DFT results

With r²SCAN, we obtain for CaGeN2 (R-3m) an electron band mass of 0.33 mₑ.
Calculations on CdPb3F8 (Pm-3m) with PBEsol yield an electron band mass of 1.54 mₑ.
With optB86b-vdW, we obtain for rock-salt SrS (Fm-3m) (-1% uniaxial strain along [001]) (remark: doubtful) an electron band mass of 0.41 mₑ.
With PBE, we obtain for zincblende AlAs (F-43m) (under biaxial strain of +1% in the (111) plane) an electron band mass of 0.33 mₑ. In the lab, unstrained AlAs (F-43m) shows an electron mass of 0.71 m_e (density-of-states, X minimum).